SnCuO$_2$ (P4mm, #99); PBE+D3(BJ); density of states within about 0.2 eV of the Fermi level 0.378 states/eV per atom; mean Fermi velocity 3.602 10⁵ m/s